| compound | functional | shortest C-Rh distance (adsorbate C, surface Rh) [Å] | longest C–C bond in the adsorbed species [Å] |
|---|---|---|---|
| adsorbed cyclo-CCCH2CHCHCHCH2CH on the (111) surface of rhodium | rev-vdW-DF2 | 2.02 | 1.54 |